{"compound": "hexagonal Ba3Hf2SnO9", "space_group": "P63/mmc, No. 194", "method": "r²SCAN", "calculated band gap [eV]": 4.5}